r2SCAN+U predicts that BaFe2Se4O12 [P2/c, monoclinic] (300 K) has a cubic forces at classical thermal displacements percent of harmonic of 16, a four phonon percent of heat carrying phonons scattering of 25 and a tunnelling percent of conductivity of 29.
r2SCAN and r2SCAN+rVV10 gives CdZnSe2 [Cm] (remark: signs depend on the cell's orientation) a Pockels coefficient (r11) of -3.26 pm/V, a Pockels coefficient (r42) of 2.76 pm/V, a Pockels coefficient (r23) of 2.46 pm/V, a Pockels coefficient (r31) of 1.97 pm/V, a Pockels coefficient (r53) of 1.90 pm/V and a Pockels coefficient (r33) of -1.69 pm/V.
HSE06 + SOC predicts that Bi2Sr4O [P21/m, monoclinic] has a undoped carriers of each sign (300 K) of 6.4e+16 per cm³, a undoped carriers of each sign (600 K) of 1.1e+18 per cm³ and a undoped carriers of each sign (900 K) of 4.8e+18 per cm³.
r²SCAN predicts that B3AsO6 [C2, monoclinic] (remark: without LO-TO splitting) has a top optical phonon of 1486 cm-1.